Simulation summary

crystal, symmetry, system, functional, result
CdZnO2, P41212, -, "the study of doping limits (r2SCAN, against HSE06's band edges)", depth of the n-type pinning level below the bottom of the conduction band -1.78 eV; p-type doping limit relative to the valence band maximum 0.58 eV
SiB3, Imma, (101) surface, r2SCAN, surface energy 2.21 J m-2
rhombohedral KZr₂N₂Se₂, "R3̄m, no. 166", (011̄8) surface plane, r2SCAN, vacuum work function 4.96 eV
tetragonal W₄ReB₂P, "I4/mcm, no. 140", (105) surface plane, r2SCAN, surface energy 2.61 J m-2
monoclinic Zn₂Al₃Sb₃Te₂, "C2, no. 5", -, r2SCAN+rVV10, magnetic moment 0.00 μB per atom
rhombohedral Ba₂La₂Zn₁₃, "R3̄m, no. 166", -, r2SCAN+rVV10, shear modulus 25 GPa; modulus of elasticity in tension 65 GPa
monoclinic NbPo₂, "C2/m, no. 12", -, r2SCAN+rVV10, elongation of the equilibrium crystal habit 1.07; degree of flatness of the equilibrium particle shape 2.39; area fraction of the dominant facet family in the Wulff shape 47 %; weighted surface energy of the Wulff shape 0.40 J m-2; 5 nm particle formation energy -0.143 eV atom⁻¹; ECS sphericity 0.80
monoclinic Zr(CO₃)(OH)₂, "P2₁, no. 4", -, r2SCAN, magnetic moment 0.00 μB per atom
tetragonal SrTa₄C₄, "I4/m, no. 87", -, PBEsol, density 11.47 g cm⁻³; decomposition energy (negative if stable) 182 meV atom⁻¹; density of states at the Fermi energy 0.33 per eV per atom
monoclinic TiSi₈N₁₂, "Pm, no. 6", -, r2SCAN, density 3.24 g cm⁻³; decomposition energy (negative if stable) 50 meV atom⁻¹; E_coh 6.02 eV atom⁻¹
tetragonal Ti₂Ni₄Pd₅Zn, "P4/mmm, no. 123", (113) surface plane, r2SCAN, vacuum work function 4.83 eV
hexagonal YB₃O₆, "P6₃/mmc, no. 194", -, r2SCAN, density 2.30 g cm⁻³; decomposition energy (negative if stable) 92 meV atom⁻¹; E_coh 6.85 eV atom⁻¹